With transition-state theory on r²SCAN+rVV10, we obtain for the reaction N-H* + Hf(MeCp)2Me(OMe) → N-Hf(MeCp)2Me* + MeOH (Hf(MeCp)2Me(OMe) = methoxo(methyl)bis(methylcyclopentadienyl)hafnium) at a full inhibitor layer of butanal (bound by butanal → C4H8O*; 0.9 per nm²) on a-Si3N4 slab terminated by NH2 (4.3 nm⁻²) and NH (4.3 nm⁻²) (1.16 nm² supercell, gas pressure 10 Pa) (remark: not checked against measurements; its edge-sharing tetrahedra may be unusually reactive; one patch of a glass that a learned potential made; the slab has a lower form; with estimated vibrations) a log10 of the prefactor of the reaction from the adsorbed state in s⁻¹ (250 °C) of 10.5 and a log10 of the rate constant of the reaction from the adsorbed state in s⁻¹ (250 °C) of -0.5. With transition-state theory on r²SCAN+rVV10, we obtain for the reaction [C5H7O2]* + AlMe2(OiPr) → Me* + [C5H7O2]AlMe(OiPr)* (AlMe2(OiPr) = isopropoxodimethylaluminium) at a full inhibitor layer of acetylacetone (enol) (bound by Hacac + OH* → C5H7O2* + H2O; 3.6 per nm²) on amorphous Al2O3 with 7.2 OH per nm² (1.11 nm² cell, gas at 10 Pa) (remark: not checked against measurements; a higher saddle may lie on the way; an unconfirmed saddle; one patch of a glass that a learned potential made; the slab has a lower form; with estimated vibrations) a log10 of the prefactor of the reaction from the adsorbed state in s⁻¹ (250 °C) of 13.1 and a log10 of the rate constant of the reaction from the adsorbed state in s⁻¹ (250 °C) of -9.3. Calculations on the reaction [C11H19O2]* + Ru(EtCp)2 → EtCp* + [C11H19O2]Ru(EtCp) (Ru(EtCp)2 = bis(ethylcyclopentadienyl)ruthenium) at a full inhibitor layer of 2,2,6,6-tetramethyl-3,5-heptanedione (enol) (bound by Hthd + OH* → C11H19O2* + H2O; 1.4 per nm²) on amorphous SiO2 film surface with an areal OH density of 4.1/nm² (1.45 nm² supercell, gas pressure 10 Pa) with transition-state theory on r²SCAN+rVV10 (remark: not checked against measurements; a structure isn't fully relaxed; from a constrained structure, not a true saddle; one patch of a glass that a learned potential made; the reference layer relaxed to a lower form; the slab has a lower form; with estimated vibrations) yield a log10 of the prefactor of the reaction from the adsorbed state in s⁻¹ (250 °C) of 11.1 and a log10 of the rate constant of the reaction from the adsorbed state in s⁻¹ (250 °C) of -68.5. With transition-state theory on r²SCAN+rVV10, we obtain for the reaction Si(nBu)(OH)3 → C4H11O3Si* + H* (by C-H scission; Si(nBu)(OH)3 = butyltrihydroxysilane) on clean W(110) (1.13 nm² supercell, gas pressure 10 Pa) (remark: this method missed its lab check on sticking probabilities; crowded by its periodic images; the adsorbed molecule has a nearly broken bond; with estimated vibrations) a log10 of the prefactor of the reaction from the adsorbed state in s⁻¹ (250 °C) of 13.4 and a log10 of the rate constant of the reaction from the adsorbed state in s⁻¹ (250 °C) of 6.1.